Computed values

* titanium diffusion along the (11-24)[1-100] symmetric tilt grain boundary in hexagonal close-packed ruthenium: RPBE (remark: the same calculation in r2SCAN missed its lab check) energy of the substitutional Ti above the most stable state of Ti there 0.00 eV, energy of the pair of substitutional Ti and a vacancy on Ru sites above the most stable state of Ti there 0.64 eV, energy of the Ti interstitial or interstitialcy above the most stable state of Ti there 1.03 eV